When Na6LiS3Br [P63mc] is calculated with DFT (r2SCAN), the density is 2.20 g/cm³, the energy above competing phases is 52 meV/atom and the cohesive energy is 3.01 eV/atom. We ran DFT-PBE on cesium tetrachlorocadmate [Fddd] and found that its density is 2.81 g/cm³, its energy above competing phases is 4 meV/atom and its cohesive energy is 2.81 eV/atom.